| Formula | Space group | System | Functional | Remark | Result |
|---|---|---|---|---|---|
| monoclinic HfO2 | P21/c | C on O's site next to Sc on Hf's site, in its lowest form at each charge | r2SCAN meta-GGA | not checked against measurements | relaxation volume for q = +2, EF at the VBM -2.9 Å³; ΔV_rel (q = +2, EF = EC) -1.1 Å³ |
| ligand-exchange pathway from IrCl(CO)3 + SiH2Cl2 to IrH(CO)3 + SiHCl3 in the gas phase | - | - | PW6B95-D3(BJ)//ωB97X-D3(BJ) | not checked against measurements | enthalpy of reaction at 298 K -23.7 kJ mol⁻¹ |
| ordered AlSb0.5As0.5 | P-4m2 | Be_Al defect, ordered alloy | HSE06 hybrid DFT | - | distance between Be and its nearest neighbor As in the 0 charge state 2.30 Å; off-center distance of the Be dopant, charge state 0 0.11 Å; distance between Be and its nearest neighbor As in the -1 charge state 2.34 Å; off-center distance of the Be dopant, charge state -1 0.00 Å |
| clean β-Ga2O3(010) slab | - | surface Ga atom (bonded to 3 O, and to S of the adsorbate; 0.1 Å below the adsorbate-free surface's top heavy atom) beside intact adsorbed EtSH, adsorbate coverage of 0.73 per nm² | HSE06 ΔSCF on r2SCAN+rVV10 geometries | its lab check passed, but had no case like this; the surface is metastable, as it has a lower form; at best metastable, as a reacted form is lower | XPS chemical shift of Ga 2p3/2 from the substrate component -0.19 eV |
| aqueous-phase HO2⁻ oxidation of the Si-H bond, with SiH2(NH2)-H as a cluster model of hydrogen-rich nitride or polysilazane | - | 1 M etchant, +3 explicit H2O, multi-step oxidation | PBE0-D3(BJ)/SMD//B3LYP-D4 | this method missed its lab check | Gibbs energy of the fourth transition state relative to the separated reactants (H-O forms, Si-H breaks and O-O breaks, 25 °C) 40.8 kJ/mol; ΔG of the product complex vs. separated reactants (25 °C) -438.1 kJ mol⁻¹ |
| thermal ALD of Cu on Cu(111) with an [Cu(Me-amd)]2 half-cycle then an O2 half-cycle | - | doses: 10 Pa for 2 s then 100 Pa for 10 s, with 5 s purges, Me-amd: N,N'-dimethylacetamidinate | a mean-field microkinetic model on rev-vdW-DF2 (worse than guessing on published processes) | this model missed its lab check; the growth of metal is probably false, as such processes give oxides; the precursor already loosens a ligand as it lands; the model has no sink for the precursor's carbon, so any that stays limits growth; saturation is unsure, as dense layers rebuild the surface; no growth of Cu, with solid CuO favoured; that may be false, as this functional puts deposition too far uphill | net areal density of Cu atoms added per cycle at 100 °C 0.00 atoms/nm² |
| clean Mo(110) | - | band of the C-C stretch of CH3 bonded to C (mixed with the symmetric N-C stretch of CH bonded to two C and N; the 3rd highest in wavenumber of 3 such; one mode per cell) at the reacting site after the step SiH3(NiPr2) → SiH3* + NiPr2*, 1.1 nm² per periodic cell | r2SCAN+rVV10 | such values missed their lab check in r2SCAN+rVV10; the product may have lower forms | harmonic vibrational frequency 759 cm-1; ω_harm (D in place of H) 700 cm-1 |
| O-covered Rh(100) surface (atomic O adlayer) | - | slab cell with a surface area of 1.16 nm² | r2SCAN+rVV10//rev-vdW-DF2 | the surface itself rearranges; may be far too high, as forms that rebuild the surface were set aside | mean formation energy per adsorbate at 13.8 per nm², against O2(g) -1.64 eV; mean formation energy per adsorbate at 16.3 per nm², against O2(g) -1.47 eV; mean formation energy per adsorbate at 17.2 per nm², against O2(g) -1.34 eV |